CuInTe2 (No. 122) by r²SCAN -> particle elongation (Gibbs–Wulff construction) 1.14, equilibrium morphology flatness 1, largest {hkl} Wulff area fraction 50 %, mean surface energy of the equilibrium morphology 0.37 J/m², E_form (5 nm NP) -0.274 eV atom⁻¹, sphericity Ψ of the equilibrium particle shape 0.92
Cu6VWSe8 (F-43m) by r2SCAN+rVV10 -> particle elongation (Gibbs–Wulff construction) 1, equilibrium morphology flatness 1, mean surface energy of the equilibrium morphology 0.52 J/m², E_form (5 nm NP) -0.318 eV atom⁻¹, sphericity Ψ of the equilibrium particle shape 0.929